Calculated properties

α-cristobalite SiO2(101) with a single-silanol surface concentration of 4.9 × 10¹⁴ cm⁻², reaction O-AlMe2* + iPrOH → O-AlMe(OiPr)* + CH4 (co-reactant's ligand exchange; following O-H* + AlMe3 → O-AlMe2* + CH4; the grafted Al is bonded to one O and one OH of the surface), 1.63 nm² supercell; rev-vdW-DF2//r²SCAN+rVV10 (remark: not checked against measurements); initial-state adsorption energy ΔE_ads (negative if energetically favourable) -1.08 eV; final-state energy with the by-product desorbed, referenced to the isolated reactants -1.12 eV; net energy change from isolated reactants to isolated products at the most favorable site examined -2.00 eV; energy change on going from infinitely separated reactants to surface-bound products, before any desorb -1.36 eV; ΔE_des (gaseous product) 0.23 eV
Ge(111), with one H on each top Ge atom, etch step (*Ge)GeH2(OH) + H(g) → *Ge• + GeH3(OH)(g) (H• breaking the last Ge-Ge back bond), 1.25 nm² cell; HSE06-D3(BJ)//r²SCAN+rVV10 (remark: not checked against measurements); initial-state adsorption energy E_ads (negative values indicate binding) -0.01 eV; energy change of reaction, separated reactants to products after desorption -0.77 eV; E(adsorbed products) − E(separated reactants) -1.13 eV; E_des(product) 0.35 eV
Si(100)(2×1)-H, one H atop each dimer atom, etch step Cl2(g) → Cl (held as an anion, near the surface but with no covalent bond to it) + Cl (on its neighbour Si), with the surface's Si-Si parted (the first reaction of Cl2 near the Si-Si back bond of (*Si)2(*SiH)SiCl), 1.18 nm² surface cell; HSE06-D3(BJ)//r²SCAN+rVV10 (remark: not checked against measurements; a structure isn't fully relaxed); initial-state adsorption energy E_ads (negative values indicate binding) -0.30 eV; energy of reaction, separated reactants to product -0.41 eV